Simulation summary

Crystal & System & Theory & Result \\
\hline
gaseous [InH]2 & - & PBE0-D3(BJ) & In-H bond distance, center to ligand 2.052 Å; IAO partial charge of the central In atom 0.22 e; Bader partial charge on the In centre 0.50 e; internuclear distance between the central atoms 3.346 Å \\
gaseous InH2Me⁺ & doublet, cation of: dihydrido(methyl)indium & ωB97X-D3(BJ) & In(center)–H(ligand) distance 1.666 Å; In–C separation 2.565 Å; minimum C-In-H angle 97 deg; largest C–In–H bond angle 98 deg; H–In–H interatomic angle 166 deg \\
gaseous InH2(NH2) & name: amidodihydridoindium & ωB97X-D3(BJ) & In(center)–H(ligand) distance 1.709 Å; In–N separation 2.006 Å; H–In–H interatomic angle 129 deg; H–In–N angle 115 deg \\
gaseous InHBr2⁺ & doublet, cation of: dibromohydridoindium & ωB97X-D3(BJ) & In–H separation 1.659 Å; In(center)–Br(ligand) distance 2.488 Å; Br–In–Br interatomic angle 72 deg; Br–In–H angle 144 deg \\
gaseous InH2(OSiMe3) & name: dihydrido(trimethylsiloxo)indium & ωB97X-D3(BJ) & In(center)–H(ligand) distance 1.705 Å; In–O separation 1.981 Å; H–In–H interatomic angle 133 deg; minimum H-In-O angle 112 deg; largest H–In–O bond angle 115 deg \\
gas-phase ligand exchange between In(CH$_3$)$_3$ and BH$_3$ to form InH(CH$_3$)$_2$ and BH$_2$CH$_3$ & - & ωB97X-D3(BJ) & r(In–H) for the bond formed in the first product 1.74 Å; In-H Mayer BO (bond formed, product 1) 0.93; Hirshfeld partial charge on the In atom of the first product 0.55 e; r_B–C (new bond in product 2) 1.56 Å; MBO(B–C) for the new bond in the second product 1.16; q(B) (Hirshfeld, second product) 0.18 e \\
gaseous InHMe2⁻ & doublet, anion of: hydridodimethylindium & ωB97X-D3(BJ) & In(center)–H(ligand) distance 1.800 Å; In(center)–C(ligand) distance 2.228 Å; C–In–C interatomic angle 108 deg; C–In–H angle 110 deg \\
gaseous InH3(CO)⁻ & doublet, anion of: carbonyltrihydridoindium & ωB97X-D3(BJ) & In(center)–H(ligand) distance 1.769 Å; In–C separation 2.336 Å; minimum C-In-H angle 104 deg; largest C–In–H bond angle 109 deg; H–In–H interatomic angle 113 deg \\
gaseous InH2(NiPr2)⁺ & doublet, cation of: (diisopropylamido)dihydridoindium & ωB97X-D3(BJ) & In(center)–H(ligand) distance 1.685 Å; In–N separation 2.200 Å; H–In–H interatomic angle 146 deg; H–In–N angle 107 deg \\
gaseous [InH2(OEt)]2 & - & PBE0-D3(BJ) & In-H bond distance, center to ligand 1.716 Å; In-O bond distance, center to ligand 2.158 Å; IAO partial charge of the central In atom 0.79 e; Bader partial charge on the In centre 1.39 e; internuclear distance between the central atoms 3.333 Å \\
gaseous InH2(tBu) & - & PBE0-D3(BJ) & In-H bond distance, center to ligand 1.736 Å; In-C bond distance, center to ligand 2.194 Å; IAO partial charge of the central In atom 0.63 e; Bader partial charge on the In centre 1.12 e \\
gaseous InH2(OEt)⁺ & doublet, cation of: ethoxodihydridoindium & ωB97X-D3(BJ) & In(center)–H(ligand) distance 1.669 Å; In–O separation 2.254 Å; H–In–H interatomic angle 161 deg; H–In–O angle 100 deg \\
gaseous InH(NH2)2⁻ & doublet, anion of: diamidohydridoindium & ωB97X-D3(BJ) & In(center)–H(ligand) distance 1.794 Å; In(center)–N(ligand) distance 2.143 Å; minimum H-In-N angle 108 deg; largest H–In–N bond angle 113 deg; N–In–N interatomic angle 103 deg \\